First-principles data

Q: What does PBEsol on r2SCAN geometries give for the (0001) intrinsic stacking fault with ...ABABCACA... stacking in cadmium(II) sulfide (CdS) (space group P6_3mc) (biaxially stretched by 2% in the plane)?
A: The step in an electron's potential energy across the fault (going towards the cation face) is -0.113 eV.

Q: What does HSE06 on r2SCAN geometries give for the 3-layer microtwin on (111) in gallium(III) antimonide (GaSb) (space group F-43m) (upper and lower faces combined)?
A: The step in an electron's potential energy across the fault (going towards the cation face) is -0.016 eV.

Q: What does PBEsol on r2SCAN geometries give for the stacking fault with Zhdanov notation (4,3) on (0001) in carborundum (SiC) (space group P6_3mc) (6H stacking, Zhdanov indices ordered towards the Si-face side)?
A: The step in an electron's potential energy across the fault (going towards the cation face) is -0.044 eV.

Task: estimate the LDA on r2SCAN geometries result for the I1 stacking fault on (0001) in GaAs (space group P63mc).
Answer: step in an electron's potential energy across the fault (going towards the cation face) 0.003 eV

Task: estimate the LDA on r2SCAN geometries result for the CTB on (111) in indium monophosphide (InP) (space group F-43m) (rotation-type twin).
Answer: step in an electron's potential energy across the fault (going towards the cation face) 0.008 eV

Q: What does PBEsol on r2SCAN geometries give for the (0001) I1 intrinsic stacking fault in aluminium nitride (AlN) (space group P6_3mc) (3% compressive strain normal to the plane, including the work done against the constant normal stress)?
A: The step in an electron's potential energy across the fault (going towards the cation face) is -0.387 eV.

Q: What does LDA on r2SCAN geometries give for the I2 stacking fault on (0001) in GaN (space group P63mc) (under 2% tensile biaxial strain in the plane)?
A: The step in an electron's potential energy across the fault (going towards the cation face) is -0.241 eV.

Q: What does PBEsol on r2SCAN geometries give for the CTB on (111) in aluminum monophosphide (AlP) (space group F-43m) (rotation-type twin)?
A: The step in an electron's potential energy across the fault (going towards the cation face) is 0.032 eV.

Q: What does HSE06 on r2SCAN geometries give for the (111) intrinsic stacking fault in boron monoarsenide (BAs) (space group F-43m) (3% tensile strain normal to the plane, including the work done against the constant normal stress)?
A: The step in an electron's potential energy across the fault (going towards the cation face) is -0.044 eV.

Task: estimate the PBEsol on r2SCAN geometries result for the coherent twin boundary on (111) in InAs (space group F-43m) (a rotation twin, under 3% tensile strain along the plane's normal, counting the work against that constant stress).
Answer: step in an electron's potential energy across the fault (going towards the cation face) 0.005 eV

Q: What does PBEsol on r2SCAN geometries give for the (111) intrinsic stacking fault in zinc(II) sulfide (ZnS) (space group F-43m) (biaxially stretched by 2% in the plane)?
A: The step in an electron's potential energy across the fault (going towards the cation face) is 0.042 eV.

Task: estimate the PBEsol on r2SCAN geometries result for the I3 (T2) fault on the (0001) plane of beryllium monoxide (BeO) (space group P6_3mc).
Answer: step in an electron's potential energy across the fault (going towards the cation face) -0.266 eV

Q: What does LDA on r2SCAN geometries give for the CTB on (111) in aluminium arsenide (AlAs) (space group F-43m) (rotation twin, +3% strain along the plane normal (tension positive), mechanical work at that constant stress taken into account)?
A: The step in an electron's potential energy across the fault (going towards the cation face) is 0.016 eV.

Q: What does PBEsol on r2SCAN geometries give for the 3-layer microtwin on (111) in zinc monoselenide (ZnSe) (space group F-43m) (upper and lower faces combined)?
A: The step in an electron's potential energy across the fault (going towards the cation face) is 0.009 eV.

Q: What does PBEsol on r2SCAN geometries give for the (111) intrinsic stacking fault in indium monoantimonide (InSb) (space group F-43m) (biaxially stretched by 2% in the plane)?
A: The step in an electron's potential energy across the fault (going towards the cation face) is 0.009 eV.

Task: estimate the LDA on r2SCAN geometries result for the 3-layer microtwin on (111) in beryllium telluride (BeTe) (space group F-43m) (upper and lower faces combined).
Answer: step in an electron's potential energy across the fault (going towards the cation face) -0.051 eV

Q: What does PBEsol on r2SCAN geometries give for the CTB on (111) in zinc telluride (ZnTe) (space group F-43m) (ortho-twin, ε_⊥ = −3%, work term at constant σ_⊥ included)?
A: The step in an electron's potential energy across the fault (going towards the cation face) is -0.014 eV.

Q: What does PBEsol on r2SCAN geometries give for the (0001) I1 intrinsic stacking fault in indium mononitride (InN) (space group P6_3mc) (biaxially compressed by 2% in the plane)?
A: The step in an electron's potential energy across the fault (going towards the cation face) is -0.058 eV.

Q: What does HSE06 on r2SCAN geometries give for the I3 (T2) fault on the (0001) plane of gallium monophosphide (GaP) (space group P6_3mc)?
A: The step in an electron's potential energy across the fault (going towards the cation face) is -0.001 eV.

Q: What does LDA on r2SCAN geometries give for the CTB on (111) in boron nitride (BN) (space group F-43m) (rotation-type twin)?
A: The step in an electron's potential energy across the fault (going towards the cation face) is 0.035 eV.

Task: estimate the HSE06 on r2SCAN geometries result for the CTB on (111) in boron monophosphide (BP) (space group F-43m) (rotation-type twin).
Answer: step in an electron's potential energy across the fault (going towards the cation face) -0.049 eV

Task: estimate the PBEsol on r2SCAN geometries result for the extrinsic stacking fault on (111) in BeSe (space group F-43m).
Answer: step in an electron's potential energy across the fault (going towards the cation face) -0.015 eV

Task: estimate the HSE06 on r2SCAN geometries result for the inclusion of four hexagonally stacked layers on (111) in CdTe (space group F-43m) (both faces together).
Answer: step in an electron's potential energy across the fault (going towards the cation face) 0.032 eV